Simulation summary

In replacing Hf near the interface of an amorphous HfO2 layer on amorphous InGa3Zn2O8 (layer: amorphous HfO2, distance from interface 2: 2.2 Å, bonded atoms: 6 O) was studied in r2SCAN (remark: one site in one model; shallow levels aren't counted), where its stable charge with the Fermi level at the VBM of amorphous InGa3Zn2O8 equals 0.00 e and its stable charge with the Fermi level at the CBM of amorphous InGa3Zn2O8 equals -1 e.